Computed values

## amorphous In-Ga-Zn-O (In:Ga:Zn = 1:2:1), O atom (bonded to 2 In, 1 Ga and 1 Zn at 1.84 to 2.59 Å), sample 7, generated by quenching, no defect introduced
r2SCAN results
remark: such values missed their lab check; a learned potential made the glass
¹⁷O NMR quadrupolar coupling parameter C_Q: 3.64 MHz
electric-field-gradient (EFG) asymmetry η: 0.88

## amorphous Ga-Zn-O with Ga:Zn = 5:1, Ga atom (bonded to 4 O; 3.82 Å from the defect) at an O vacancy holding two H (charge +2; as one H on metal and a hydroxyl; the missing O was bonded to 3 Ga; nearest metals Ga at 1.8 Å, Ga at 1.8 Å, Ga at 2.5 Å, Ga at 3.3 Å and Ga at 3.4 Å)
HSE06 on r2SCAN geometries results
remark: such values missed their lab check; a learned potential made the glass
⁷¹Ga quadrupole coupling C_Q (eQV_zz/h): -21.8 MHz

## amorphous In-Ga-Zn oxide (In:Ga:Zn = 2:3:1), O atom (bonded to 3 In and 1 Ga; 3.65 Å from the defect) at interstitial H (charge -1; as a hydroxyl; nearest metals Ga at 2.3 Å, Ga at 2.3 Å, Ga at 2.7 Å, In at 2.8 Å and In at 2.9 Å)
HSE06 on r2SCAN geometries results
remark: such values missed their lab check; a learned potential made the glass; metals trap two of the electrons, and in HSE06 such forms are almost never as stable as charge +1
¹⁷O NMR quadrupolar coupling parameter C_Q: 2.48 MHz

## reaction Ir(MeCp)(cod)* → Ir(MeCp)* + cod* on Ir(111) precovered with 7.4 O per nm², 1.61 nm² cell, cod: 1,5-cyclooctadiene
RPBE//rev-vdW-DF2 results
remark: includes a transfer of charge that depends on the cell, and is probably overstated; DFT didn't follow the whole path; the reactant is unbound in this method, so this means little
forward activation barrier from the adsorbed reactant: 2.08 eV